Task: estimate the HSE06 ΔSCF on r2SCAN+rVV10 geometries result for a surface Ga atom (bonded to 4 O, and to N of the adsorbate; 2.3 Å below the adsorbate-free surface's top heavy atom) beside intact adsorbed HNMe2 on a-InGaZnO4 (6.9 OH/nm²) (surface concentration Γ = 0.86 nm⁻²) (remark: its lab check passed, but had no case like this; one small patch, and a learned potential made the glass; the surface is metastable, as it has a lower form).
Answer: ΔBE(Ga 2p3/2) vs. the substrate peak 0.49 eV